reaction Ru(CH2CHCH2)2(cod)(g) + 3 CH3CH2OH(g) → Ru(s) + 14/3 CH3CHCH2(g) + 3 CH3CHO(g), cod: 1,5-cyclooctadiene by ωB97M-V with measured sublimation enthalpies (remark: this method missed its lab check) => change in enthalpy on reaction, ΔH, at 298 K 0.37 eV
NH3 at the OH-terminated 4H-SiC(0001) surface, one OH per topmost Si, molecular adsorbate, areal density 1.02 nm⁻² by r2SCAN+rVV10 (remark: an idealized termination) => length of the shortest O-H···N H-bond, measured from the surface H atom to the acceptor 1.62 angstrom, largest N-H bond length change, adsorbed minus free molecule -0.002 angstrom